Compound  Symmetry  Case  Method  Computed widest gap near the Fermi level [eV]  Computed gap between filled and empty levels [eV]  observed
GaAl4P2Sb3  Cm  As substituting for Sb (next to 2 Al and 2 Ga), 1 in 9  HSE06  1.329  1.329  -
Ba3SiO5 (tribarium silicate)  I4/mcm, No. 140  Cu dopant on a Si site (CuSi), substituted fraction x = 1/4  r2SCAN+rVV10  3.593  0.019  -
MgIn2Se4 (magnesium indium selenide)  Fd-3m, No. 227  -  r2SCAN  1.471  1.471  -
chalcopyrite copper aluminum diselenide  -  -  PBEsol  0.937  0.937  band gap = 2.67 eV (chalcopyrite)